Calculated properties

formula & space group & theory & remark & ΔH_mix relative to Ca₂FeN₂ (C2/m) and Ca₂MnN₂ (C2/m) [meV per atom] \\
\hline
Ca4MnFeN4 & Cm & AM05 & not the ground state; doubtful: it includes the strain energy of another functional's geometry & -0.712 \\